First-principles data

* low-density amorphous InGaZnO₄ (5.53 g/cm³), O atom (bonded to 1 Ga and 3 Zn at 1.89 to 2.20 Å), quenched, defect-free, sample ID 3: LAK on r2SCAN geometries (remark: such values missed their lab check; a learned potential made the glass) ¹⁷O quadrupolar coupling constant C_Q -1.66 MHz
* NF₂ adsorbed on silanol-terminated α-cristobalite SiO₂(101), 4.9 single (non-geminal) silanols per nm², coverage 0.61 per nm², reacted: split into NOHF (with OH from the surface, unbound) and F (on Si), 1 F-N bond opened: ωB97M-V//r2SCAN+rVV10 (remark: the same calculation in r2SCAN+rVV10 missed its lab check; other products may be lower) reactive adsorption energy from the gas (negative if exothermic) -1.36 eV
* CH₃C(CH)OH/Ru(0001) adsorption system: rev-vdW-DF2 (remark: this method missed its lab check) formation energy referenced to gas-phase CH₄, H₂O and H₂ 1.99 eV
* initially bare m-HfO₂(-111) at an oxygen replacement density of 6.9 nm⁻², with 2 Cl taking the place of each O, 1.31 nm² surface cell: HSE06//r2SCAN+rVV10 (remark: a rebuilt layer, which a real surface needn't reach) vacuum level shift relative to the unmodified surface, referenced to the electrostatic potential deep in the slab 2.14 eV
* reaction Ir(EtCp)(cod)* → Ir(cod)* + (EtCp)* on Ir(111) precovered with 3.7 NH per nm², 1.61 nm² cell, cod: 1,5-cyclooctadiene: RPBE//rev-vdW-DF2 (remark: the search may have missed a lower arrangement of the layer; the saddle is mainly another motion than the bond's breaking; the reactant is unbound in this method, so this means little) activation energy (Ea) relative to the adsorbed reactant state 2.00 eV